First-principles data

PBEsol predicts that Cu2Pt3Co (P3m1) has a DOS near E_F (about ±0.2 eV) of 0.736 states/eV per atom, a spin polarization ratio near the Fermi energy of -40.67 % and a maximum local spin moment of 1.836 μ_B. PBE gives Ti2ZrHfN4 (Pmmm) a DOS near E_F (about ±0.2 eV) of 0.421 states/eV per atom. PBE+D3(BJ) gives Ga2NP (P-6m2) (remark: doubtful) a DOS near E_F (about ±0.2 eV) of 0.071 states/eV per atom. LDA gives CoAl (P3m1) a DOS near E_F (about ±0.2 eV) of 0.887 states/eV per atom, a Fermi-surface average of v_F of 2.435 10⁵ m/s, a spin polarization ratio near the Fermi energy of -38.06 % and a maximum local spin moment of 1.137 μ_B. BLYP gives Bi2Sr (Cmcm) (at the lattice parameters of CaBi2) (remark: doubtful) a DOS near E_F (about ±0.2 eV) of 0.397 states/eV per atom. PW91 predicts that ScNa3As2 (Cmmm) (at 8 GPa) has a DOS near E_F (about ±0.2 eV) of 0.335 states/eV per atom. r2SCAN predicts that AgMo (P4/nmm) has a DOS near E_F (about ±0.2 eV) of 0.797 states/eV per atom and a Fermi-surface average of v_F of 4.218 10⁵ m/s. LDA predicts that Sn2PtPd (Pmn21) has a DOS near E_F (about ±0.2 eV) of 0.251 states/eV per atom. PBEsol predicts that TaSi (Cmmm) has a DOS near E_F (about ±0.2 eV) of 0.408 states/eV per atom and a Fermi-surface average of v_F of 8.354 10⁵ m/s. LDA predicts that MoSiC2 (P-4m2) (+3% equibiaxial strain in (001)) has a DOS near E_F (about ±0.2 eV) of 0.636 states/eV per atom, a Fermi-surface average of v_F of 4.053 10⁵ m/s and a ⟨σ_∥⟩ (tension positive) of 7.870 GPa. vdW-DF gives AgNiSn2 (P-3m1) a DOS near E_F (about ±0.2 eV) of 0.514 states/eV per atom and a Fermi-surface average of v_F of 6.771 10⁵ m/s. PBEsol gives Nb2CN (Pmm2) (+2% biaxial strain in the (100) plane) a DOS near E_F (about ±0.2 eV) of 0.585 states/eV per atom and a Fermi-surface average of v_F of 3.470 10⁵ m/s. AM05+SOC gives AlHf3C (Pm-3m) a DOS near E_F (about ±0.2 eV) of 0.510 states/eV per atom. PBE gives Al3CoPtIr (P4mm) a DOS near E_F (about ±0.2 eV) of 0.375 states/eV per atom. PBE predicts that Al2NiRu (P4/mmm) (-2% equibiaxial strain in (001)) has a DOS near E_F (about ±0.2 eV) of 0.347 states/eV per atom and a Fermi-surface average of v_F of 5.399 10⁵ m/s. PBEsol gives Co2RuSi6 (Immm) a DOS near E_F (about ±0.2 eV) of 0.445 states/eV per atom. LDA gives CuNi2Co (P2/m) (-1.2% equibiaxial strain in (010)) a DOS near E_F (about ±0.2 eV) of 1.285 states/eV per atom, a Fermi-surface average of v_F of 2.437 10⁵ m/s, a spin polarization ratio near the Fermi energy of -72.86 % and a maximum local spin moment of 1.681 μ_B. RPBE predicts that Zr3NbN4 (Cmmm) ([001]–[100] shear strain: +4.5%) has a DOS near E_F (about ±0.2 eV) of 0.396 states/eV per atom. PBE gives TaNb2C3 (P-6m2) (on the lattice of TaNb2N3) a DOS near E_F (about ±0.2 eV) of 0.711 states/eV per atom. PBE predicts that SnGe2 (I4/mmm) has a DOS near E_F (about ±0.2 eV) of 0.539 states/eV per atom, a Fermi-surface average of v_F of 11.58 10⁵ m/s and an energy difference ΔE with respect to the P3m1 phase of 190.0 meV/atom. PBEsol predicts that FeCrB8 (P2/m) (+1.2% equibiaxial strain in (001)) (remark: doubtful: the average over energy may be far from the value at the Fermi level itself, and can even change the other way) has a DOS near E_F (about ±0.2 eV) of 0.196 states/eV per atom. PBEsol predicts that Sn2SiC (Cm) has a DOS near E_F (about ±0.2 eV) of 0.194 states/eV per atom. LDA gives Ge2Ga2Te5 (P-3m1) (+1.2% equibiaxial strain in (0001)) (remark: doubtful: the k-mesh, or the interpolation on it, may be too coarse) a DOS near E_F (about ±0.2 eV) of 0.340 states/eV per atom. PBEsol gives SiGa (I-4m2) a DOS near E_F (about ±0.2 eV) of 0.425 states/eV per atom and a Fermi-surface average of v_F of 11.67 10⁵ m/s.